Relaxed structures from a DFT study of Co(CH2CHCH2)(CO)3 adsorbed on Si-terminated CoSi2(111) precovered with 5.4 CH3 per nm²

They can include metastable forms and reference structures, such as a clean host or a free molecule. Learned potentials proposed many of the starting structures, and made any amorphous part.

A slab (C8Co48H24Si96), relaxed in rev-vdW-DF2 with the first 72 atoms held:
176
Lattice="13.1029 0 0 -6.5515 11.3475 0 0 0 30" pbc="T T F"
Si 4.368 0 6
Si 10.919 0 6
Si 1.092 1.891 6
Si 7.643 1.891 6
Si -2.184 3.783 6
Si 4.368 3.783 6
Si 1.092 5.674 6
Si 7.643 5.674 6
Si -2.184 7.565 6
Si 4.368 7.565 6
Si -5.46 9.456 6
Si 1.092 9.456 6
Co 2.184 0 6.772
Co 8.735 0 6.772
Co -1.092 1.891 6.772
Co 5.46 1.891 6.772
Co 2.184 3.783 6.772
Co 8.735 3.783 6.772
Co -1.092 5.674 6.772
Co 5.459 5.674 6.772
Co -4.368 7.565 6.772
Co 2.184 7.565 6.772
Co -1.092 9.456 6.772
Co 5.459 9.456 6.772
Si 0 0 7.544
Si 6.551 0 7.544
Si 3.276 1.891 7.544
Si 9.827 1.891 7.544
Si 0 3.783 7.544
Si 6.551 3.783 7.544
Si -3.276 5.674 7.544
Si 3.276 5.674 7.544
Si 0 7.565 7.544
Si 6.551 7.565 7.544
Si -3.276 9.456 7.544
Si 3.276 9.456 7.544
Si 2.184 0 9.088
Si 8.735 0 9.088
Si -1.092 1.891 9.088
Si 5.46 1.891 9.088
Si 2.184 3.783 9.088
Si 8.735 3.783 9.088
Si -1.092 5.674 9.088
Si 5.459 5.674 9.088
Si -4.368 7.565 9.088
Si 2.184 7.565 9.088
Si -1.092 9.456 9.088
Si 5.459 9.456 9.088
Co 0 0 9.861
Co 6.551 0 9.861
Co 3.276 1.891 9.861
Co 9.827 1.891 9.861
Co 0 3.783 9.861
Co 6.551 3.783 9.861
Co -3.276 5.674 9.861
Co 3.276 5.674 9.861
Co 0 7.565 9.861
Co 6.551 7.565 9.861
Co -3.276 9.456 9.861
Co 3.276 9.456 9.861
Si 4.368 0 10.633
Si 10.919 0 10.633
Si 1.092 1.891 10.633
Si 7.643 1.891 10.633
Si -2.184 3.783 10.633
Si 4.368 3.783 10.633
Si 1.092 5.674 10.633
Si 7.643 5.674 10.633
Si -2.184 7.565 10.633
Si 4.368 7.565 10.633
Si -5.46 9.456 10.633
Si 1.092 9.456 10.633
Si 13.09 0.017 12.14
Si 3.271 1.908 12.138
Si -0.005 3.797 12.134
Si -3.267 5.684 12.134
Si 3.291 5.676 12.137
Si -0.013 7.543 12.123
Si 6.574 7.571 12.137
Si -3.284 9.465 12.134
Si 6.559 0.009 12.151
Si 9.834 1.896 12.153
Si 6.579 3.777 12.153
Si 3.296 9.466 12.154
Co 1.097 9.445 12.892
Co 4.372 0.03 12.985
Co 1.087 1.925 13.022
Co 7.672 1.872 13.033
Co -2.177 3.815 13.037
Co 4.394 3.795 13.016
Co 1.11 5.695 12.999
Co 7.676 5.686 13.033
Co -2.176 7.595 13.006
Co 4.402 7.581 13.014
Co -5.456 9.487 13.026
Co 10.906 0.021 13.056
Si 2.178 0.023 13.53
Si 2.188 3.798 13.533
Si -1.081 5.698 13.545
Si 5.482 5.673 13.543
Si -4.359 7.584 13.547
Si 2.194 7.572 13.51
Si -1.081 9.47 13.503
Si -1.095 1.909 13.565
Si 5.464 1.888 13.561
Si 8.741 3.775 13.589
Si 5.47 9.464 13.56
Si 2.154 11.268 13.646
Si 0.747 8.853 15.176
Si 0.69 1.212 15.319
Si 7.276 1.214 15.252
Si 3.93 3.087 15.275
Si 10.554 3.155 15.301
Si 0.711 5.023 15.305
Si 7.271 5.014 15.29
Si 3.995 6.84 15.261
Si -2.555 6.931 15.309
Si 7.252 8.762 15.323
Si -2.612 10.691 15.253
Si 4.008 10.663 15.288
Co 1.757 3.092 15.609
Co 5.064 4.936 15.642
Co -1.478 5.025 15.634
Co 1.798 6.916 15.62
Co 8.355 6.872 15.628
Co -1.457 8.819 15.614
Co -4.791 10.648 15.605
Co 5.075 1.198 15.697
Co 11.596 1.213 15.673
Co 5.046 8.729 15.655
Co 8.347 3.094 15.752
Co 1.823 10.697 15.947
Si 6.163 3.105 16.488
Si 2.895 8.753 16.502
Si -0.395 10.67 16.51
Si 2.853 1.191 16.626
Si 9.473 1.262 16.55
Si -0.399 3.118 16.649
Si 2.866 4.979 16.613
Si -0.375 6.926 16.609
Si 6.162 6.851 16.632
Si -3.666 8.779 16.622
Si 6.151 10.649 16.638
Si 9.455 5.015 16.668
C 2.982 1.202 18.518
C 2.921 5.051 18.51
C 6.145 6.847 18.532
C -0.274 7.103 18.495
C -3.593 8.845 18.521
C 6.004 10.669 18.529
C -0.434 3.136 18.551
C 9.464 4.949 18.564
H 0.245 8.048 18.725
H 3.644 0.388 18.846
H 3.097 6.083 18.845
H -2.703 9.407 18.843
H 4.935 10.698 18.795
H 3.414 2.155 18.86
H -1.362 2.666 18.91
H 9.791 3.951 18.889
H -0.402 4.169 18.927
H 3.735 4.416 18.89
H 1.971 4.701 18.94
H 6.302 5.824 18.905
H 0.298 6.28 18.946
H 5.178 7.213 18.906
H 6.944 7.491 18.928
H -3.534 7.832 18.944
H -4.485 9.345 18.927
H -0.06 0.208 18.957
H 2 1.067 18.994
H 0.421 2.585 18.966
H 8.453 5.127 18.958
H -2.952 5.694 18.992
H -1.272 7.139 18.952
H 6.448 9.768 18.975
